Simulation summary

DFT (PBEsol) predicts that beta-Al2TiO5 (space group Cmcm) (+2% uniaxial strain along [001]) has a calculated smallest direct gap of 3.347 eV. DFT (PBEsol) predicts that Sr2ThS4 (space group Cmmm) has a bulk elastic modulus of 38 GPa. DFT (PBEsol) predicts that Si5Sn (space group P3m1) has a formation energy per atom of 0.10 eV/atom. DFT (PBEsol) gives Cu3 O2 Tl1 (space group P$\bar{3}$m1) (remark: doubtful: it relaxed to a cell whose proportions differ from the given one's by over 8%) a directionally averaged hole effective mass (harmonic mean) of 1.107 m0, a VRH shear modulus G of 8.06 GPa, a VRH-averaged elastic modulus E of 22.20 GPa, an elastic tensor component C$_{11}$ of 58.13 GPa and an elastic tensor component C$_{12}$ of 37.41 GPa. DFT (PBEsol) predicts that Cu4 Ti3 Zr1 (space group P4mm) (constrained to the ZrTi$_3$Au$_4$ lattice) has a phonon-limited in-plane resistivity ρ$_{ab}$ at 300 K of 33.95 micro-ohm cm, a c-axis electron-phonon resistivity at 300 K of 46.92 micro-ohm cm and an electron mean free path at 300 K of 3.942 nm. PBEsol on HSE06 bands with spin–orbit coupling predicts that Sc2InAlN4 (space group C2/m) (-2.4% uniaxial strain along [100]) has an electron mobility averaged over all directions at 300 K of 163.4 cm² V⁻¹ s⁻¹, a μ$_n$ (∥ stress, 300 K) of 141.9 cm² V⁻¹ s⁻¹, a mean transverse electron mobility (⊥ to the loading axis, 300 K) of 174.1 cm² V⁻¹ s⁻¹, a p-type carrier mobility at 300 K (orientational average) of 82.02 cm² V⁻¹ s⁻¹, a 300 K mobility of holes in the loading direction of 173.0 cm² V⁻¹ s⁻¹ and an average hole mobility perpendicular to the stress at 300 K of 36.55 cm² V⁻¹ s⁻¹. DFT (r2SCAN) gives C2 Ge1 Nb4 Sb1 (space group P$\bar{6}$m2) a length of lattice vector a of 3.320 Å, a cell length c of 12.69 Å, a calculated density of 8.087 g/cc and a mean nearest-neighbour (NN) spacing of 2.367 Å. ωB97X predicts that F6 Ir1 Li1 Rb2 (space group Fm$\bar{3}$m) has a calculated smallest direct gap of 10.10 eV. MS0 predicts that TiSnSe2Te2 (space group C2/m) has a formation energy per atom of -0.56 eV/atom. DFT (r2SCAN) gives Cu3 Ru1 (space group P$\bar{6}$m2) a bulk resistivity at room temperature of 17.4 micro-ohm cm. DFT (PBEsol) gives Au1 Cl1 I2 Na4 (space group P2/m) a lowest zone-center optical phonon frequency (negative if imaginary) of 24.57 1/cm, an average high-frequency dielectric constant of 3.907 and a directionally averaged long-wavelength refractive index of 1.976. DFT (PBEsol) predicts that Al3 As1 P2 (space group Imm2) has a formation energy per atom of -0.53 eV/atom. SG4 gives RbKBaSnI6 (space group R3) an electron effective mass m* of 0.81 m0. BEEF-vdW predicts that Cd2 Hg1 Te4 Zn1 (space group Pm) has a polycrystalline shear wave velocity of 1.499 km/s and a Debye temperature Θ$_D$ from the average sound velocity of 151.9 K. DFT (PBEsol) predicts that RbMg4As3 (space group P4/mmm) has a formation energy per atom of -0.63 eV/atom. DFT (r2SCAN) predicts that As1 Bi2 Ca4 Sb1 Zn2 (space group Cm) has an atomic volume of 27.6 A^3/atom. DFT (r2SCAN) gives Ag1 Ga1 Sr1 Zn1 (space group R3m) a calculated density of 5.785 g/cc, a mean nearest-neighbour (NN) spacing of 2.792 Å, a length of lattice vector a of 4.456 Å, a cell length c of 16.56 Å and an average nearest-neighbor distance at the 6-coordinate Ag site of 2.717 Å. DFT (LDA) gives Ir1 Mg1 Pt1 Sc1 (space group F$\bar{4}$3m) (remark: doubtful) a N(E) within ~0.2 eV of E$_F$ of 0.309 states/eV per atom. SevenNet-0 (machine-learned potential) gives Cl1 O6 Pt1 Rb1 (space group P312) (uniaxial strain ε = -0.5% along [0001]) an atomic volume of 15.3 A^3/atom. DFT (r2SCAN) gives H6 Hf2 Te3 Ti1 (space group Cm) a frequency of the highest optical mode at Γ in the computed cell of 1315 1/cm and a HfTeH$_2$–TiTeH$_2$ mixing energy (R3m endmembers as reference) of 8.331 meV/atom. DFT (PBEsol) predicts that YAl2CNO (space group R-3m) has a formation energy per atom of -1.58 eV/atom. DFT (PBEsol) gives Be2 Cd2 S3 Se1 (space group Amm2) (at 10 GPa) a calculated bandgap of 1.71 eV. DFT (PBEsol) predicts that Ge2 La1 Mn1 Pd1 (space group I$\bar{4}$m2) (at 5 GPa) has a volume change of -4.155 %. SevenNet-l3i5 (machine-learned potential) predicts that As1 F4 Tl1 (space group C2) (remark: without LO-TO splitting) has a highest-frequency Γ mode without LO–TO splitting of 571 1/cm. LAK gives P2 Pb1 Te4 (space group R$\bar{3}$m) a directionally averaged hole effective mass (harmonic mean) of 0.249 m0. HISS+SOC gives C1 N2 Nb1 V2 (space group Amm2) (constrained to the NbMo$_2$CN$_2$ lattice) a calculated bandgap of 0.00 eV. r²SCAN+D3(BJ)-ATM predicts that Cs1 Rb1 Se1 Zn1 (space group F$\bar{4}$3m) has an atomic volume of 36.4 A^3/atom. DFT (PBEsol) gives Ge1 Mg4 Mn4 Si3 (space group I4mm) (uniaxial strain ε = +1% along [110]) (remark: not the ground state) an atomic volume of 15.3 A^3/atom. DFT (r2SCAN) gives In1 Pt1 Ru2 (space group I4/mmm) (remark: doubtful) a Drude ħω_p (c-axis component) of 4.237 eV. PBEsol0 predicts that Ag2GaInO4 (space group P-3m1) has a calculated bandgap of 2.37 eV. DFT (r2SCAN) predicts that Ga1 Mg1 Zr2 (space group P4/mmm) has a formation energy per atom of -0.29 eV/atom. PET-OMat-S (machine-learned potential) gives Pt1 Zn3 (space group P4/mmm) a lowest zone-center optical phonon frequency (negative if imaginary) of 77.55 1/cm.